Computed values

Task: estimate the DFT (LDA) result for Zn$_2$As$_2$O$_7$ in C2/m.
Answer: hole conductivity effective mass (directional harmonic mean) 1.613 m₀

Task: estimate the DFT-PBE result for Al$_4$B$_3$P$_7$ in Cm (remark: doubtful).
Answer: hole conductivity effective mass (directional harmonic mean) 0.353 m₀

Q: What does RPBE give for MgZn$_2$O$_3$ in Cmc2$_1$ (strained +4.5% in shear between [010] and [100])?
A: The hole conductivity effective mass (directional harmonic mean) is 0.851 m₀, the strain energy is 3.303 meV per atom and the shearing stress is 1.754 GPa.

Q: What does DFT-PBEsol give for BaGa$_2$Si$_2$O$_8$ in P$\bar{3}$ (remark: doubtful)?
A: The hole conductivity effective mass (directional harmonic mean) is 7.807 m₀.